First-principles data

Compound; Case; Theory; Remark; Nuclear quadrupole coupling constant C_Q of ⁶⁷Zn [MHz]
amorphous ternary oxide containing indium and zinc in a mole ratio of 1 to 5; "Zn atom (bonded to 4 O; 3.56 Å from the defect) at interstitial H (charge +1; as a hydroxyl; nearest metals Zn at 2.4 Å, Zn at 2.5 Å, Zn at 2.5 Å, Zn at 2.6 Å and In at 2.7 Å)"; LAK on r²SCAN geometries; "such values missed their lab check; a learned potential made the glass"; 13.9